AlMe2(OiPr) adsorbed on bare GaN(10-10), coverage 1.01 per nm², reacted: split into AlC4H10O (on Ga and N) and CH3 (on Ga), 1 Al-C bond opened | RPBE-D3//r²SCAN+rVV10 (remark: not checked against measurements; counts from the monomer, though the vapour can be largely dimers; other products may be lower) | adsorption energy of the reacted state relative to the gas-phase molecule (negative if exothermic) -3.67 eV
amorphous In-Ga-Zn oxide (In:Ga:Zn = 3:1:2), O atom (bonded to 2 In, 1 Ga and 1 Zn; 3.22 Å from the defect) at an O vacancy (charge 0; the missing O was bonded to 3 In; nearest metals In at 1.9 Å, In at 1.9 Å, In at 2.3 Å, Zn at 3.5 Å and Zn at 3.5 Å) | r2SCAN meta-GGA (remark: such values missed their lab check; a learned potential made the glass; the sign means little, as η is near 1) | C_Q(¹⁷O) 1.89 MHz | quadrupolar asymmetry 0.90
cubic Y2O3 (Ia-3), Co substitutional on Y, charge -2, spin 1, on the Y site with 6 O at a mean 2.28 Å, about C1 symmetry, nucleus: O with 1 Co at 2.01 Å and 3 Y at 2.23 to 2.30 Å, 2.01 Å from the atom with the most spin | HSE06 hybrid DFT | isotropic ¹⁷O hyperfine constant A_iso -3.73 MHz | axial component of the ¹⁷O hyperfine tensor, (A∥ − A_iso)/2 1.20 MHz | eQV_zz/h at the ¹⁷O nucleus -1.87 MHz | η_EFG 0.39 | local spin population from Voronoi analysis 0.010 electrons | site-projected net spin of s character (PAW sphere) 0.001 electrons
diamond cubic Si (Fd-3m), Al on Si's site next to Au on Si's site, charge 0, spin 1, about C3v symmetry, nucleus: Si with 4 Si at 2.35 to 2.36 Å, 5.94 Å from the atom with the most spin, mean of 6 alike | r²SCAN on HSE06 geometries (remark: the ground state is unsure; the isotropic part lacks core polarization) | Si-29 contact hyperfine constant -9.97 MHz | ²⁹Si anisotropic hyperfine parameter b (with A∥ = a + 2b) -2.21 MHz
w-Zn0.67Mg0.33O with Li at 8.33% of the metal sites and charge-balancing vacancies at 4.17% of the O sites, fully relaxed, single Zn28Mg16Li4O46 SQS | r²SCAN+rVV10 | mean bond length of lithium atoms 1.891 Å
zinc-blende GaAs (F-43m), Hf on Ga's site next to a vacancy of Ga, in the lowest form on its migration path | HSE06 hybrid DFT (remark: a rival form or path lies close; the same calculation in r2SCAN missed its lab check) | relaxation volume ΔV_rel of the -2 charge state, Fermi energy at the valence band edge -3.6 Å³ | charge-state -2 relaxation volume, Fermi level pinned to the conduction band edge -41.1 Å³
monoclinic HfO2 (P2_1/c), Ti–O defect pair (Ti_Hf–O_i), charge +1, spin 1/2, about C1 symmetry, nucleus: O with 1 O at 1.36 Å, 1 Ti at 2.10 Å and 2 Hf at 2.35 to 2.37 Å, 1.36 Å from the atom with the most spin | PBEsol on HSE06 geometries | isotropic ¹⁷O hyperfine constant A_iso -11.4 MHz | axial component of the ¹⁷O hyperfine tensor, (A∥ − A_iso)/2 -35.1 MHz | eQV_zz/h at the ¹⁷O nucleus -13.9 MHz | local spin population from Voronoi analysis 0.195 electrons
reaction of water with Ge(OH)3-OSiH3 (SiGe oxide cluster model) that breaks the Ge–O bond in aqueous solution, associative route in pure H₂O, 2 explicit waters in addition to the reactants | PBE0-D3(BJ)/SMD//B3LYP-D4 (remark: this method missed its lab check; the change with temperature is unreliable) | base-10 logarithm of the per-bond Eyring rate (s⁻¹) in neat water at 80 °C 2.7 | base-10 logarithm of the per-bond Eyring rate (s⁻¹) in neat water at 160 °C 2.6
bare TiN(100) modified by O replacing N (8.4 per square nanometre), recoil ejection of TiO3 from the surface, TiO3 (bridging ligands included) given a 23.21 eV kick normal to and out of the surface, 2 Ti-N and 12 O-Ti bonds to the surface, Ti lying 0.36 Å below the top atom, 0.71 nm² lateral cell, 0 K, one MD run, desorbing fragment = kicked atoms with retained ligands, minus any fragments that broke loose | r²SCAN molecular dynamics | rise of the leaving fragment at t = 7.99 fs 0.54 Å | rise of the leaving fragment at t = 16.32 fs 1.06 Å | rise of the leaving fragment at t = 24.79 fs 1.54 Å | rise of the leaving fragment at t = 34.92 fs 2.04 Å | rise of the leaving fragment at t = 47.18 fs 2.54 Å | rise of the leaving fragment at t = 60.99 fs 3.01 Å
single Cu adatom at an A step (with a square microfacet) of Ag(111) | transition-state theory on RPBE with r²SCAN+rVV10's prefactor (remark: the same calculation in r2SCAN+rVV10 missed its lab check on barriers; the prefactor is assumed, and may be tenfold off) | per-path rate constant for interlayer exchange down the step at 25 °C 4e+08 s⁻¹ | per-path rate constant for interlayer exchange down the step at 100 °C 2.2e+09 s⁻¹ | per-path rate constant for interlayer exchange down the step at 250 °C 1.6e+10 s⁻¹ | per-path rate constant for interlayer exchange down the step at 400 °C 4.6e+10 s⁻¹
adsorbate-free Cu (100) facet, O atom (in C5O5W; bonded to C; one of 5 alike) of reacted W(CO)6 (split into C5O5W (on Cu) and CO (on Cu)), adsorbate coverage of 0.99 per nm² | RPBE ΔSCF on r²SCAN+rVV10 geometries (remark: its lab check passed, but had no case like this; other products may be lower) | O 1s core-level binding energy (CLBE, Fermi-level reference, aligned to one measured peak) 532.05 eV
a single Hf adatom at an A step (with a square microfacet) of Os(0001) | transition-state theory on r²SCAN+rVV10 (remark: this method missed its lab check on barriers) | intralayer hop rate per path on the terrace, 25 °C 180000 s⁻¹ | intralayer hop rate per path on the terrace, 100 °C 4.7e+06 s⁻¹ | intralayer hop rate per path on the terrace, 250 °C 1.9e+08 s⁻¹ | intralayer hop rate per path on the terrace, 400 °C 1.5e+09 s⁻¹